Computed values

Task: estimate the r²SCAN+rVV10 result for YAg(IO$_{3}$)$_{4}$ (space group No. 9).
Answer: energy above hull (E$_{hull}$) 0.0 meV/atom, cohesion energy 3.56 eV/atom, mass density 5.55 g/cm^3 and formation energy with SOC -0.902 eV/atom

Q: What does r2SCAN meta-GGA give for Pb2ZnNpS5 (space group Cmc21)?
A: The total magnetic moment per atom is 0.33 μ_B/atom.

Q: What does HSE06 hybrid DFT give for K$_{2}$Cd$_{3}$Te$_{4}$ (space group No. 62)?
A: The calculated energy gap is 2.36 eV.
Experiment gives K2Cd3Te4 (phase not stated) a band gap of 2.26 eV.

Task: estimate the r2SCAN meta-GGA result for Fr$_{2}$AmO$_{3}$ (space group No. 36).
Answer: electron effective mass m$_{n}$* (density of states) 7.2 m₀, effective DOS N$_{c}$ (T = 300 K) 4.9e+20 cm^-3, gap to the next-higher conduction band in the same spin channel 0.39 eV, energy offset to the CBM of the other spin channel 1.61 eV, hole eff. mass 4.7 m₀ and hole DOS mass m$_{dh}$ 6.9 m₀

Task: estimate the r²SCAN+rVV10 result for NaSrP (space group P-62m).
Answer: electron effective mass in the ab plane 0.87 m₀ and c-axis electron effective mass 0.16 m₀

Task: estimate the r2SCAN meta-GGA result for Pd8Au2Se (space group Imm2).
Answer: reflectivity (450 nm) 55 %, reflectivity (550 nm) 57 %, reflectivity (633 nm) 62 % and reflectivity (650 nm) 62 %

Task: estimate the r2SCAN meta-GGA result for Sc$_{8}$PtGa$_{2}$ (space group No. 12).
Answer: DOS at E$_{F}$ 0.84 per eV per atom

Q: What does r2SCAN meta-GGA give for xenotime-type LuAsO$_{4}$?
A: The splitting of the top two valence bands is 0.00 eV.

Task: estimate the r2SCAN meta-GGA result for YSeS (space group No. 14).
Answer: product of resistivity and electron mean free path along the least favourable axis 553 ×10⁻¹⁶ Ω m²

Task: estimate the r2SCAN meta-GGA result for Mg$_{4}$Cu$_{2}$In$_{3}$ (space group No. 12).
Answer: Re ε$_{r}$ at 633 nm wavelength -17 and dielectric loss factor ε″ at 633 nm wavelength 29

Task: estimate the r2SCAN meta-GGA result for SrCaMgSi2O7 (space group P21).
Answer: stiffness coefficient c$_{11}$ 149 GPa, stiffness coefficient c$_{12}$ 51.3 GPa, stiffness coefficient c$_{13}$ 58.0 GPa, stiffness coefficient c$_{22}$ 156 GPa, stiffness coefficient c$_{23}$ 77.6 GPa and stiffness coefficient c$_{33}$ 166 GPa

Q: What does r2SCAN meta-GGA give for TiV (space group No. 11)?
A: The DOS at E$_{F}$ is 1.07 per eV per atom.

Q: What does r2SCAN meta-GGA give for CdZnGe$_{2}$As$_{4}$ (space group No. 82)?
A: The CBM effective mass is 0.04 m₀.

Task: estimate the r2SCAN meta-GGA result for Ba5Zn4Al (space group P4/mmm).
Answer: product of resistivity and electron mean free path along the least favourable axis 26.1 ×10⁻¹⁶ Ω m²

Q: What does r2SCAN meta-GGA give for Y4TeSeS2 (space group P2/m)?
A: The electric field gradient V$_{zz}$ at Te is 5.05 ×10²¹ V/m², the η$_{Q}$(Te) is 0.52, the electric field gradient V$_{zz}$ at Se is 3.61 ×10²¹ V/m² and the η$_{Q}$(Se) is 0.44.

Q: What does r²SCAN+SOC give for YAgTe$_{2}$ (space group No. 14)?
A: The spin-orbit-induced spin splitting in the valence band is 0.00 meV, the spin-splitting coefficient α$_{VB}$ is 0.00 eV Å, the spin-orbit-induced spin splitting in the conduction band is 0.00 meV and the k-linear conduction-band spin-splitting coefficient is 0.00 eV Å.